Calculated properties

r²SCAN gives KTh2O2 (I4/mmm) (remark: the magnetic order is undecided) a largest local moment of 0.06 μ_B, a magnetization of 0.05 T and a modulus of the electron spin polarization P(EF) of 22 %.

r²SCAN gives Sr4V3O10 (I4/mmm) a heat of formation of -3.04 eV atom⁻¹.

PBEsol gives In6Hf3Zr6N13 (P2/m) a shear modulus G of 56 GPa and a modulus of elasticity in tension of 146 GPa.

r²SCAN gives Y3Co (Pnma) (species: H2 O2) an energy release (−ΔE) on reactive uptake of H2 of 2.40 eV per molecule, a first-step H2 uptake by mass of 1.24 %, an energy release (−ΔE) on reactive uptake of O2 of 12.90 eV per molecule and a first-step O2 uptake by mass of 14.7 %.

r2SCAN+U gives Ac4FeAl3O12 (Im-3m) a shear modulus G of 126 GPa and a modulus of elasticity in tension of 312 GPa.

r²SCAN predicts that Al16GeAs15 (I-43m) has a volumetric mass density of 3.68 g/cm³, a decomposition energy (negative if stable) of 32 meV atom⁻¹, a cohesive energy of 3.82 eV atom⁻¹ and a N(EF) of 0.21 per eV per atom.

r2SCAN+rVV10 predicts that the LiPtZn2 (100) surface (F-43m) has a specific surface energy of 1.35 J m-2.

r2SCAN+rVV10 gives Cs2HgBe11NiHf12Te12 (P1) a degree of elongation of the equilibrium particle shape of 1.06, a flatness of the equilibrium crystal habit of 4.37, a fraction of the Wulff shape covered by the predominant {hkl} family of 67 % and a formation energy at a particle size of 5 nm of -0.541 eV atom⁻¹.

r²SCAN predicts that MgPdBr6 (P-31c) has a volumetric mass density of 4.40 g/cm³, a decomposition energy (negative if stable) of -19 meV atom⁻¹ and a cohesive energy of 2.57 eV atom⁻¹.

r²SCAN predicts that Ni3Cu2 (I4/mmm) (remark: the magnetic order is undecided) has a largest local moment of 0.82 μ_B, a magnetization of 0.45 T, a modulus of the electron spin polarization P(EF) of 62 % and a ferromagnetic stabilization energy relative to the lowest competing magnetic order of 0.0 meV per magnetic atom.

RPBE gives the Mg2Ti3O2N3 (001) surface (I4/mmm) (slab: large) a ΔE_CO* (RPBE) of -0.33 eV.

r²SCAN gives the HoAl3 (20-21) surface (P6_3/mmc) a specific surface energy of 1.33 J m-2.

r²SCAN predicts that the (100) surface of Li3Pr2(BO3)3 (P21/c) (another cut) has a specific surface energy of 0.92 J m-2.

r²SCAN predicts that Li2Pd5H3 (I4/mmm) has a volumetric mass density of 8.43 g/cm³, a cohesive energy of 3.27 eV atom⁻¹ and a N(EF) of 0.502 per eV per atom.

r2SCAN, with the LDA for the positron gives Ni6Ga2O7 (Fm-3m) a perfect-crystal positron annihilation lifetime of 115 ps.

r2SCAN+rVV10 gives LiIr2Te4 (P-3m1) a heat of formation of -0.48 eV atom⁻¹.

r²SCAN gives the HfCu4Ag (210) surface (F-43m) a specific surface energy of 2.00 J m-2.

r²SCAN predicts that the (001) surface of Ta2Si3As (Pmma) (remark: on (001), next to Si and Ta) has a H2 dissociation barrier starting from the gas-phase molecule at the r2SCAN level of 0.68 eV and an ETS(H2 dissociation, r²SCAN) of 0.68 eV.

vdW-DF-cx predicts that the PaTe3 (001) surface (P2_1/m) has a specific surface energy of 0.21 J m-2.

r2SCAN+rVV10 gives RuSbAs (Pmn21) a shear modulus G of 102 GPa and a modulus of elasticity in tension of 249 GPa.

r2SCAN+U, with Pr³⁺ and U = 5 eV gives LaPr2BiO4I4 (P4mm) (U: 5, valence: 3, element: Pr) a r2SCAN+U bandgap with 4f electrons treated as valence of 2.89 eV.

the study of adsorption in BEEF-vdW (on RPBE's structures) predicts that the AuAs2 (100) surface (Pbcn) (slab: large) has a BEEF-vdW ensemble standard deviation of the COOH adsorption energy of 0.22 eV, a BEEF-vdW ensemble standard deviation of the HCOO adsorption energy of 0.28 eV and a σ_BEEF-vdW(ΔE_ads(COOH) − ΔE_ads(HCOO)) of 0.09 eV.

r2SCAN+rVV10 gives the Cs3Sr2Ta3O10 (001) surface (I4/m) a specific surface energy of 0.10 J m-2.

LDA predicts that tetragonal BiOBr (P4/nmm) has a B0 of 46 GPa.